Task: estimate the r2SCAN+rVV10 result for Li3Mn4AgBi4 in P-4m2.
Answer: net magnetic moment μ 0.00 μ_B/atom

Task: estimate the DFT-r2SCAN result for TlCaZrF7 in Cmcm.
Answer: net magnetic moment μ 0.00 μ_B/atom

Task: estimate the r2SCAN+rVV10 result for Na2MnN2 in I-4.
Answer: net magnetic moment μ 0.20 μ_B/atom

Q: What does r2SCAN+rVV10 give for ordered Hg₀.₆Zn₀.₄Te in Imm2, orthorhombic?
A: The net magnetic moment μ is 0.00 μ_B/atom.

Task: estimate the r2SCAN+rVV10 result for CsNbW₂Se₆ in P-62m, hexagonal.
Answer: net magnetic moment μ 0.00 μ_B/atom

Q: What does DFT-r2SCAN give for ThMnOsGe₂ in I-4m2, tetragonal?
A: The net magnetic moment μ is 0.00 μ_B/atom.

Task: estimate the DFT-r2SCAN result for LaZn₃P₃ in P6₃/mmc, hexagonal.
Answer: net magnetic moment μ 0.00 μ_B/atom

Task: estimate the r2SCAN+rVV10 result for LiPbO(OH) in Pc.
Answer: net magnetic moment μ 0.00 μ_B/atom

Q: What does DFT-r2SCAN give for TiCo₅Si₂ in P4/mmm, tetragonal?
A: The net magnetic moment μ is 0.79 μ_B/atom.

Q: What does DFT-r2SCAN give for KCuRuF₇ in C2/c, monoclinic?
A: The net magnetic moment μ is 0.00 μ_B/atom.

Q: What does DFT-r2SCAN give for Li₄CuCl₅ in P3m1, trigonal?
A: The net magnetic moment μ is 0.00 μ_B/atom.

Q: What does DFT-r2SCAN give for CeNi2B2 in I4/mmm?
A: The net magnetic moment μ is 0.21 μ_B/atom.

Q: What does DFT-r2SCAN give for Pd₂HgGe in Cmcm, orthorhombic?
A: The net magnetic moment μ is 0.00 μ_B/atom.

Task: estimate the DFT-r2SCAN result for CsTaF6 in P42/mcm.
Answer: net magnetic moment μ 0.00 μ_B/atom

Task: estimate the DFT-r2SCAN result for CuAlF₅ in Pmma, orthorhombic.
Answer: net magnetic moment μ 0.00 μ_B/atom

Q: What does DFT-r2SCAN give for Zr₃Sn in P6₃/mmc, hexagonal?
A: The net magnetic moment μ is 0.00 μ_B/atom.

Q: What does DFT-r2SCAN give for Be₉B₄₀ in P1, triclinic?
A: The net magnetic moment μ is 0.00 μ_B/atom.

Task: estimate the DFT-r2SCAN result for TiIr in P4/mmm.
Answer: net magnetic moment μ 0.00 μ_B/atom

Task: estimate the r2SCAN+rVV10 result for Rb2PbCuBr6 in C2/c (remark: the magnetic order is undecided).
Answer: net magnetic moment μ 0.00 μ_B/atom

Q: What does DFT-r2SCAN give for C40 niobium disilicide in P6₄22, hexagonal?
A: The net magnetic moment μ is 0.00 μ_B/atom.

Q: What does DFT-r2SCAN give for strontium bromide in C2/m, monoclinic?
A: The net magnetic moment μ is 0.00 μ_B/atom.

Task: estimate the r2SCAN+rVV10 result for sodium tetraiodoaluminate in P2₁/c, monoclinic.
Answer: net magnetic moment μ 0.00 μ_B/atom

Q: What does DFT-r2SCAN give for Nb₂CuGa₃ in P6₃/mmc, hexagonal?
A: The net magnetic moment μ is 0.00 μ_B/atom.

Task: estimate the DFT-PBE result for orthorhombic ammonia borane (NH₆B).
Answer: net magnetic moment μ 0.00 μ_B/atom

Task: estimate the r2SCAN+U result for PdVF₇ in P-1, triclinic.
Answer: net magnetic moment μ 0.00 μ_B/atom

Task: estimate the DFT-PBE result for CrGeS₃ in R-3, rhombohedral.
Answer: net magnetic moment μ 0.00 μ_B/atom

Task: estimate the r2SCAN+rVV10 result for ZrCu₂Si₂ in I4/mmm, tetragonal.
Answer: net magnetic moment μ 0.00 μ_B/atom

Task: estimate the DFT-r2SCAN result for Fe₂Co₄ZnAs in P4/mmm, tetragonal.
Answer: net magnetic moment μ 1.38 μ_B/atom

Task: estimate the DFT-r2SCAN result for PbReO₃ in Imma, orthorhombic.
Answer: net magnetic moment μ 0.00 μ_B/atom

Task: estimate the DFT-r2SCAN result for NaCd4As3 in P-3m1.
Answer: net magnetic moment μ 0.00 μ_B/atom

Q: What does DFT-r2SCAN give for CeTiB4 in P6/mmm?
A: The net magnetic moment μ is 0.00 μ_B/atom.

Task: estimate the r2SCAN+rVV10 result for PbC₆Cl₂ in R-3m, rhombohedral.
Answer: net magnetic moment μ 0.00 μ_B/atom